Task: estimate the r2SCAN ΔSCF on r2SCAN+rVV10 geometries result for a surface Rh atom (bonded to 9 Rh, and to W of the adsorbate; 0.1 Å above the adsorbate-free surface's top heavy atom) beside reacted WOCl4 (split into Cl2OW (on Rh) and 2 × Cl (on Rh)) on bare Rh(111) surface (adsorbed at a surface density of 1.01 × 10¹⁴ per cm²) (remark: its lab check passed, but had no case like this; other products may be lower).
Answer: E_B(Rh 3d5/2) (E_F = 0, calibrated to one experimental line) 307.48 eV, E_B(Rh 3d5/2) − E_B(substrate Rh 3d5/2) 0.26 eV, initial-state contribution to the Rh 3d5/2 core-level shift relative to the substrate peak -0.07 eV and final-state contribution to the Rh 3d5/2 core-level shift relative to the substrate peak 0.33 eV